Simulation summary

We ran PBEsol + transition-state theory with r2SCAN vibrations on Al5W (space group P6322) (0.2 at.% excess W) (remark: the same calculation in r2SCAN missed its lab check on diffusion in compounds; a lower path may exist) and found that its activation energy for net-transport (non-tracer) diffusion of Al along the c axis at 300 °C is 1.93 eV, its log₁₀ of the c-axis Al diffusivity for net mass transport (not the tracer diffusivity) in cm²/s at 100 °C is -27.7, its log₁₀ of the c-axis Al diffusivity for net mass transport (not the tracer diffusivity) in cm²/s at 300 °C is -18.7 and its log₁₀ of the c-axis Al diffusivity for net mass transport (not the tracer diffusivity) in cm²/s at 400 °C is -16.2.